DFT results

r²SCAN gives sodium on the tin site neighboring hydrogen in an interstitial position in romarchite (OSn) a binding energy Eb for (Na_Sn-H_i) (q = 0) from Na_Sn (q = -1) + H_i (q = +1) (> 0 is attractive) of 0.54 eV.

r2SCAN+rVV10 with HSE06 band edges predicts that F on S's site in CsCuS4 in P212121 (site 4a at 0.18 0.9 0.1) has a zero-phonon transition energy for electron capture by the q = 0 defect of 1.48 eV, a relaxation energy for electron capture in charge state 0 of 0.28 eV, a ⟨ħω⟩ (e⁻ capture, initial q = 0) of 27 meV, a classical barrier for electron capture by multiphonon emission at a center of charge 0 of 1.27 eV, an emission maximum assuming radiative electron capture by a center of charge 0 of 1.20 eV and a spectral width of the emission at T = 300 K (e⁻ capture, initial q = 0) of 0.30 eV.